We ran r2SCAN+D3(BJ) on tetragonal Au8O3S [P-42m] (remark: doubtful: it includes the strain energy of another functional's geometry) and found that its E_form is 0.08 eV atom⁻¹.
We ran SevenNet-0 (machine-learned potential) on orthorhombic IrNi3Si8 [Cmmm] (remark: without LO-TO splitting) and found that its highest Γ-point phonon frequency is 334 cm-1.
We ran PBE on cubic AlGa3P4 [P-43m] and found that its calculated VBM–CBM gap is 1.63 eV.
We ran PBEsol on tetragonal SrTiO3 and found that its crystal density is 5.162 g/cm³, its mean NN distance is 2.088 Å, its unit-cell parameter a is 5.496 Å, its unit cell dimension c is 7.816 Å and its ⟨d_NN⟩ (Sr site, 8-fold coordination) is 2.690 Å. Experimentally, SrTiO3 (I4/mcm) has a = 5.51, c = 7.798 Å (tetragonal, below 105 K). Experimentally, SrTiO3 (isometric, Pm-3m) has a density of 5.13 g/cm³ (single crystal).
When orthorhombic BaCaTi2O6 [Amm2] is calculated with HSE06, the calculated smallest direct gap is 3.947 eV.
We ran PBE on cubic Ta [Fm-3m] and found that its N(E) within ~0.2 eV of E_F is 1.222 states/eV per atom and its average electron speed at the Fermi level is 5.540 10⁵ m/s.
When monoclinic Y2HfTiO7 [Cm] (under 2.5 GPa) is calculated with r2SCAN, the conduction-band effective mass is 2.53 m0.
We ran LDA on SnSi5C6 [P3m1] (-3% uniaxial strain along [11-20]) and found that its unit-cell parameter a is 3.136 Å, its unit cell dimension c is 15.56 Å, its crystal density is 4.229 g/cm³, its mean NN distance is 1.884 Å, its shortest Si–neighbor distance in the first coordination shell is 1.837 Å and its longest Si–X distance (X = first-shell neighbor) is 1.917 Å.